Computed values

SnSeTe in Pnma, No. 62, (010) facet, 8.0 Å thick layer
functional: HSE
theoretical lowest direct bandgap: 1.023 eV

SrYAuSe3 in P21/m, (010) surface, 6.1 Å film
functional: HSE12
theoretical lowest direct bandgap: 2.138 eV

LiAg3Cl4 in I-42m, (100) surface, 5.8 Å film
functional: HISS+SOC
theoretical lowest direct bandgap: 4.562 eV

Ba2SbSnP in P2_1/m, No. 11
functional: HSE
theoretical lowest direct bandgap: 0.890 eV

Al2NP in Pmc2_1, No. 26, (110) facet, 6.0 Å thick layer
functional: LDA
theoretical lowest direct bandgap: 2.136 eV

HfPtS3Se in Pm, No. 6
functional: HSE03
theoretical lowest direct bandgap: 1.615 eV
directionally averaged hole effective mass (harmonic mean): 0.900 mₑ

ordered Sn0.5Ge0.25Si0.25 in Pm, No. 6, (010) facet, 14.8 Å thick hydrogen-passivated film
functional: HSE
theoretical lowest direct bandgap: 1.153 eV

matlockite-type BaFI in P4/nmm, (100) surface, 6.9 Å film
functional: AM05
theoretical lowest direct bandgap: 3.728 eV

MgCdZnTe3, film, in (010) orientation,, ~9 Å thick, indexed on the ordered crystal's axes, outermost Te replaced by Se
functional: HISS
theoretical lowest direct bandgap: 2.841 eV

Sr5N2S2 in C2/m, No. 12, (110) facet, 13.4 Å thick layer
functional: HISS
theoretical lowest direct bandgap: 1.903 eV

SrN in C2/m, No. 12, (001) facet, 6.6 Å thick layer
functional: HISS
remark: doubtful
theoretical lowest direct bandgap: 0.490 eV

NbN in I4_1md, No. 109, (110) facet, 5.1 Å thick layer
functional: LDA
remark: doubtful: the gap is so narrow that the bands may be crossed or inverted
theoretical lowest direct bandgap: 0.312 eV